{"formula": "RbCuSe", "sg": "Cmcm", "xc": "r²SCAN+rVV10", "net magnetic moment [μB per atom]": 0.00}
{"formula": "Zr3Ge2Sb4", "sg": "Pmm2", "xc": "r²SCAN", "net magnetic moment [μB per atom]": 0.00}